DFT results

Task: estimate the DFT (r2SCAN) result for trigonal Lu<sub>2</sub>CH<sub>2</sub> (P-3m1).
Answer: electric field gradient V<sub>zz</sub> at H 0.08 ×10²¹ V/m², η of the EFG at H 0.00, abs(C<sub>Q</sub>) for H 0.0057 MHz and highest nuclear quadrupole resonance frequency of hydrogen 0.0043 MHz

Task: estimate the r2SCAN+rVV10 result for LaY2AcSe4 (P2/m).
Answer: electric field gradient V<sub>zz</sub> at La -3.18 ×10²¹ V/m², η of the EFG at La 0.26, abs(C<sub>Q</sub>) for La 15.8 MHz, highest nuclear quadrupole resonance frequency of lanthanum 3.37 MHz, electric field gradient V<sub>zz</sub> at Ac -9.36 ×10²¹ V/m² and η of the EFG at Ac 0.29

Q: What does r2SCAN+rVV10 give for Sr3ZnGa (Cmcm)?
A: The electric field gradient V<sub>zz</sub> at Zn is -0.37 ×10²¹ V/m², the η of the EFG at Zn is 0.10, the abs(C<sub>Q</sub>) for Zn is 1.08 MHz, the highest nuclear quadrupole resonance frequency of zinc is 0.324 MHz, the electric field gradient V<sub>zz</sub> at Ga is 0.99 ×10²¹ V/m² and the η of the EFG at Ga is 0.39.

Task: estimate the DFT (r2SCAN) result for orthorhombic Mg<sub>5</sub>Ti intermetallic (Pmma).
Answer: electric field gradient V<sub>zz</sub> at Ti 3.01 ×10²¹ V/m², η of the EFG at Ti 0.83, abs(C<sub>Q</sub>) for Ti 18.0 MHz and highest nuclear quadrupole resonance frequency of titanium 3.57 MHz

Q: What does r2SCAN+U give for orthorhombic strontium actinium manganese oxide Sr<sub>3</sub>AcMn<sub>2</sub>O<sub>8</sub> (Amm2)?
A: The electric field gradient V<sub>zz</sub> at Ac is -16.2 ×10²¹ V/m² and the η of the EFG at Ac is 0.12.

Task: estimate the DFT (r2SCAN) result for tetragonal scandium aluminum germanide ScAlGe<sub>2</sub> (P4/mmm).
Answer: electric field gradient V<sub>zz</sub> at Al 1.54 ×10²¹ V/m², η of the EFG at Al 0.00, abs(C<sub>Q</sub>) for Al 5.47 MHz, highest nuclear quadrupole resonance frequency of aluminum 1.64 MHz, electric field gradient V<sub>zz</sub> at Ge 10.2 ×10²¹ V/m² and η of the EFG at Ge 0.69

Q: What does DFT (r2SCAN) give for Ru2CuZn9 (P4/mmm)?
A: The electric field gradient V<sub>zz</sub> at Ru is -3.96 ×10²¹ V/m², the η of the EFG at Ru is 0.00, the abs(C<sub>Q</sub>) for Ru is 44.0 MHz, the highest nuclear quadrupole resonance frequency of ruthenium is 13.2 MHz, the electric field gradient V<sub>zz</sub> at Cu is 0.35 ×10²¹ V/m² and the η of the EFG at Cu is 0.00.

Task: estimate the DFT (r2SCAN) result for Cs4KZn3F12 (Im-3m, no. 229).
Answer: electric field gradient V<sub>zz</sub> at Cs 7.76 ×10²¹ V/m², η of the EFG at Cs 0.00, abs(C<sub>Q</sub>) for Cs 0.643 MHz, highest nuclear quadrupole resonance frequency of cesium 0.138 MHz, electric field gradient V<sub>zz</sub> at K 0.00 ×10²¹ V/m² and electric field gradient V<sub>zz</sub> at Zn -5.19 ×10²¹ V/m²

Task: estimate the r2SCAN+U result for rhombohedral calcium bismuth manganese oxide CaBi<sub>2</sub>MnO<sub>6</sub> (R3).
Answer: electric field gradient V<sub>zz</sub> at Ca 1.81 ×10²¹ V/m², η of the EFG at Ca 0.00, abs(C<sub>Q</sub>) for Ca 1.78 MHz, highest nuclear quadrupole resonance frequency of calcium 0.382 MHz, electric field gradient V<sub>zz</sub> at Mn 0.59 ×10²¹ V/m² and η of the EFG at Mn 0.03

Task: estimate the DFT (r2SCAN) result for tetragonal plutonium germanide PuGe<sub>2</sub> (I4<sub>1</sub>/amd).
Answer: electric field gradient V<sub>zz</sub> at Ge -9.64 ×10²¹ V/m², η of the EFG at Ge 0.76, abs(C<sub>Q</sub>) for Ge 45.7 MHz and highest nuclear quadrupole resonance frequency of germanium 7.24 MHz

Q: What does r2SCAN+rVV10 give for tetragonal CsPbBr<sub>3</sub>?
A: The electric field gradient V<sub>zz</sub> at Cs is 6.04 ×10²¹ V/m², the η of the EFG at Cs is 0.59, the abs(C<sub>Q</sub>) for Cs is 0.501 MHz, the highest nuclear quadrupole resonance frequency of cesium is 0.103 MHz, the electric field gradient V<sub>zz</sub> at Pb is 3.43 ×10²¹ V/m² and the η of the EFG at Pb is 0.00.

Task: estimate the DFT (r2SCAN) result for Ba2GdAmO6 (Fm-3m).
Answer: electric field gradient V<sub>zz</sub> at Ba 0.013 ×10²¹ V/m², η of the EFG at Ba 0.00, abs(C<sub>Q</sub>) for Ba 0.077 MHz, highest nuclear quadrupole resonance frequency of barium 0.038 MHz, electric field gradient V<sub>zz</sub> at Gd -0.014 ×10²¹ V/m² and η of the EFG at Gd 0.00

Q: What does DFT (r2SCAN) give for monoclinic Ba<sub>2</sub>WO<sub>3</sub>F<sub>4</sub> (Cc)?
A: The electric field gradient V<sub>zz</sub> at W is 11.8 ×10²¹ V/m² and the η of the EFG at W is 0.24.

Task: estimate the DFT (r2SCAN) result for tetragonal Ba<sub>2</sub>ZnS<sub>2</sub>F<sub>2</sub> (P-4m2).
Answer: electric field gradient V<sub>zz</sub> at Ba 2.97 ×10²¹ V/m², η of the EFG at Ba 0.45, abs(C<sub>Q</sub>) for Ba 17.0 MHz, highest nuclear quadrupole resonance frequency of barium 8.76 MHz, electric field gradient V<sub>zz</sub> at Zn 2.62 ×10²¹ V/m² and η of the EFG at Zn 0.00

Task: estimate the DFT (r2SCAN) result for tetragonal rhodium manganese silicide Rh<sub>2</sub>MnSi (P4/mmm).
Answer: electric field gradient V<sub>zz</sub> at Si 1.39 ×10²¹ V/m² and η of the EFG at Si 0.00

Task: estimate the DFT (r2SCAN) result for trigonal CsY(SO<sub>4</sub>)<sub>2</sub> (P-3).
Answer: electric field gradient V<sub>zz</sub> at S -3.03 ×10²¹ V/m², η of the EFG at S 0.00, abs(C<sub>Q</sub>) for S 5.09 MHz and highest nuclear quadrupole resonance frequency of sulfur 2.54 MHz